DFT results

We ran PBEsol on the (1 1 0) Au1 Co1 Mn2 surface (P4/mmm, tetragonal) (film 8.4 angstroms in thickness) (remark: not the ground state) and found that its magnetic moment is 2.26 Bohr magnetons per atom.
When the (1 0 0) As1 In5 P4 surface (Imm2, orthorhombic) (film 6.4 angstroms in thickness) is calculated with PBE, the average nearest-neighbour interatomic distance is 2.571 angstrom, the film thickness t from the outermost nuclear positions is 4.882 angstrom and the smallest interatomic separation is 2.542 angstrom.
When InScN2 (Pmmn) is calculated with PBE (remark: doubtful), the direction-averaged hole mass mh (harmonic mean) is 0.598 mₑ.
When the point defect Ni_{Rh} in cubic Laves phase CaRh2 (1 out of 16) is calculated with r²SCAN+rVV10, the substitutional energy is 0.23 eV.
When the (1 1 0) face-centered cubic Ru surface (film 6.7 angstroms in thickness) is calculated with PBE, the electronic density of states near the Fermi level (within about 0.2 eV) is 1.237 states/eV per atom.
We ran PBE+D3(BJ) on the point defect As_{Te} in S3 Sn1 Te1 Ti1 (P3m1, trigonal) (1 out of 4) and found that its electronic density of states near the Fermi level (within about 0.4 eV) is 0.212 states/eV per atom.
When the (0 1 0) face of lautite (CuAsS) (Pnma, orthorhombic) (film 7.5 angstroms in thickness) is calculated with LDA, the work function φ is 5.30 eV.
When BeSnP2 (I-42d) is calculated with PBE, the formation energy is -0.24 eV atom⁻¹.